transition-state theory on optB88-vdW//r²SCAN+rVV10 (no better than guessing on published processes) predicts that the initial uptake of tricarbonyl(1,3-cyclohexadiene)ruthenium after the inhibitor acetylacetone (enol) (100 Pa; a full layer wherever it stays) on clean Ru(0001) surface versus an a-SiO2 surface with 4.1 OH groups per nm² (precursor pressure of 10 Pa) (remark: r2SCAN+rVV10 missed its lab check on sticking probabilities; first steps on ideal surfaces, not a film's selectivity; one patch of a glass that a learned potential made; the limits are for a further step that takes 1 s or no time; the slab has a lower form; this approach missed its lab check on selectivity; uptake on Ru(0001) is rough; uptake on SiO2 may be too low) has a lower limit of log10 of the uptake-rate ratio Ru(0001)/SiO2 at 150 °C of -10.7, a lower limit of log10 of the uptake-rate ratio Ru(0001)/SiO2 at 250 °C of -8.8, a lower limit of log10 of the uptake-rate ratio Ru(0001)/SiO2 at 350 °C of -7.4, a log10(uptake rate on Ru(0001) / uptake rate on SiO2) at 150 °C, upper limit of -2.3, a log10(uptake rate on Ru(0001) / uptake rate on SiO2) at 250 °C, upper limit of -0.3 and a log10(uptake rate on Ru(0001) / uptake rate on SiO2) at 350 °C, upper limit of -0.5.